Calculations on interstitial H at the coincidence interface of Si-terminated CoSi2(111) with bcc Ta(110) (one solute per 1.22 nm² of interface, lattice-matched at 5:8 surface cells with a 24.7° twist, mismatch strain of 0.5% and -1.5% taken up by Ta) with r²SCAN (remark: not checked against measurements; an idealized interface, with no sites tried inside the Ta) yield an interstitial segregation energy from bulk CoSi$_{2}$ at the lowest-energy segregation site (negative if exothermic) of -1.28 eV.